AgP3H6 [I2_12_12_1, No. 24] by r2SCAN meta-GGA → net spin moment 0.00 μB/atom
BeInAlTe4 [I-4, No. 82] by HSE06 hybrid DFT → calculated min. direct gap 1.92 eV
Pt3B2 [R-3c, No. 167] by r2SCAN meta-GGA → formation energy per atom -0.25 eV atom⁻¹
Fe4O(BO3)3 [P3, No. 143] by r2SCAN+U → mass density 3.48 g cm⁻³, formation energy with respect to competing phases 42 meV per atom
LaSeI [P6_3/mmc, No. 194] by HSEsol → calculated min. direct gap 0.99 eV, mass density 6.70 g cm⁻³
LiCr3O8 [C2/m, No. 12] by r2SCAN+U → mass density 3.44 g cm⁻³, formation energy with respect to competing phases -14 meV per atom
CuHgSi3As5 [P1, No. 1] by HSE06 hybrid DFT → calculated electronic band gap 1.09 eV
GaGe2Br7 [C2/m] by r2SCAN+D4 → formation energy per atom -0.71 eV atom⁻¹
CuBrCl8 [P-1] by DFT (PBE) → largest site-resolved magnetic moment 0.63 μ_B, magnetisation μ0M 0.00 T, FM stabilisation energy against the most favourable competing order -11 meV per magnetic atom
TlW6Br9Cl4 [Imm2, No. 44] by HSE06 hybrid DFT → calculated electronic band gap 2.92 eV
LuAcCl6 [Pmma, No. 51] by r2SCAN+rVV10 → formation energy per atom -2.70 eV atom⁻¹
Ta3C2 [R-3m, No. 166] by r2SCAN+rVV10 → net spin moment 0.00 μB/atom
SnP6S [Cm] by optB86b-vdW → net spin moment 0.00 μB/atom
PaGe2Si [P4_2/mmc, No. 131] by r2SCAN meta-GGA → V/N 18.6 Å³/atom
Ba2Cd(BO3)2 [C2/m, No. 12] by r2SCANh → net spin moment 0.00 μB/atom
monoclinic wolframite-type copper tungstate by DFT (PBEsol) → net spin moment 0.00 μB/atom
Pr2Tc3O9 [P-3c1] by r2SCAN meta-GGA → formation energy with respect to competing phases 33 meV per atom
Na2PdSb2 [Cmcm, No. 63] by DFT-LDA → V/N 24.2 Å³/atom
NiMn2O4Br [P4/nmm, No. 129] by DFT (PBE) → largest site-resolved magnetic moment 3.06 μ_B, magnetisation μ0M 0.63 T, abs((N_↑ − N_↓)/(N_↑ + N_↓)) at EF 100 %, FM stabilisation energy against the most favourable competing order 54.7 meV per magnetic atom
Sr2MgTeO6 [C2/m] by r2SCAN meta-GGA → calculated electronic band gap 3.53 eV
EuHgGeSe4 [Ama2, No. 40] by r2SCAN+rVV10 → net spin moment 0.00 μB/atom
Ce3Pd3Bi4 [I-43d, No. 220] by r2SCAN meta-GGA → formation energy per atom -0.89 eV atom⁻¹
lithium carbonate (Li2CO3) [Cm, No. 8] by r2SCAN meta-GGA → net spin moment 0.00 μB/atom
NiCr2S2Cl4 [P-1, No. 2] by r2SCAN meta-GGA (remark: the magnetic order is undecided) → largest site-resolved magnetic moment 2.73 μ_B, magnetisation μ0M 0.25 T, FM stabilisation energy against the most favourable competing order -42 meV per magnetic atom
KPdZr2Te6 [R-3, No. 148] by r2SCAN+rVV10 (remark: the magnetic order is undecided) → net spin moment 0.10 μB/atom
MoReB [P4/mbm, No. 127] by DFT (PBE) → incompressibility 330 GPa
BaGdAuSe3 [Cmcm, No. 63] by r2SCAN meta-GGA → formation energy per atom -1.74 eV atom⁻¹
OsAsTe [P2_1/c, No. 14] by HSE06 with spin-orbit coupling → calculated electronic band gap 1.82 eV
Sr2MnP2 [Cmc2_1, No. 36] by r2SCAN meta-GGA → calculated electronic band gap 1.32 eV
L21 Pd2ZrSn by r2SCAN meta-GGA → V/N 17.9 Å³/atom
MgFeO(AsO4) [C2/c, No. 15] by r2SCAN meta-GGA → mass density 4.13 g cm⁻³, formation energy with respect to competing phases 48 meV per atom, cohesive energy per atom 4.82 eV atom⁻¹
Nb2F9 [P1] by r2SCAN meta-GGA (remark: the magnetic order is undecided) → net spin moment 0.09 μB/atom